First-principles data

Within r2SCAN+rVV10, a surface O atom (bonded to 2 Zr, and to Zr of the adsorbate; 0.3 Å below the adsorbate-free surface's top heavy atom) beside the adsorbed product of the step O-H* + (O)2Zr(NMe2)2* → (O)3Zr(NMe2)* + HNMe2 (earlier: Zr(NMe2)4 binds at O-H and loses NMe2 as HNMe2, then the grafted group loses NMe2 as HNMe2 to another O-H) on hydroxylated monoclinic ZrO2(-111), with 4.5 bridging OH per nm² (coverage 0.75 per nm²) (remark: the product may have lower forms) is found to have a shortest O–Zr bond of 2.15 Å, a largest bonded O–Zr distance of 2.17 Å and a d(O–Zr_ads) of 2.09 Å.